| Formula | Symmetry | Theory | Remark | Energy per atom referenced to the P21/m structure [meV atom⁻¹] |
|---|---|---|---|---|
| NbW | Cmmm | TPSS | doubtful: it includes the strain energy of another functional's geometry | 2.30 |
| α-molybdic anhydride | Pnma, No. 62 | rev-vdW-DF2 | - | -0.07 |
| intermetallic NiTi | I4/mmm, No. 139 | PW91 | doubtful: it includes the strain energy of another functional's geometry | 44.89 |
| ordered W<sub>0.5</sub>Mo<sub>0.5</sub> | Cmmm, No. 65 | EAM (force field) | - | 0.75 |